TiCoSi in P6̄2m, no. 189 (+1% biaxial strain in (0001), no Poisson relaxation) was studied in SevenNet-0 (machine-learned potential) (remark: without LO-TO splitting), where its highest phonon wavenumber at q = 0 (without LO–TO splitting) equals 378 cm-1.